DFT results

Hf2 In1 Pd2 Sb1 [I4̄2d, no. 122] | r2SCAN shifted to the HSE06 gap | refractive index at 589 nm (across c): 4.59 | refractive index at 589 nm (along c): 5.03